crystal & functional & result \\
\hline
InN (11$\bar{2}$0)/BiInO$_{3}$ (110) stack & r2SCAN+rVV10 & ideal work of separation 1.27 J m⁻²; shortest nearest-neighbor distance across the interface 2.09 Å; dipole-induced potential shift at the interface -0.0412 eV \\
RbAgO (110) with a CaF$_{2}$ (110) overlayer & r2SCAN+rVV10 with HSE06 band edges & band offset VBM(CaF$_{2}$) − VBM(RbAgO) -3.54 eV; band offset CBM(CaF$_{2}$) − CBM(RbAgO) 3.07 eV \\